Simulation summary

According to r2SCAN+rVV10, the reaction O-H* + SiH2Me2 → O-SiHMe2* + H2 (first ligand exchange) on OH-terminated amorphous SiO2 (4.1 OH nm⁻²) (lateral cell size 1.45 nm²) (remark: one patch of a glass that a learned potential made) has a final length of the Si-O bond formed in the reaction of 1.68 Å and a final length of the H-O bond formed in the reaction of 0.98 Å.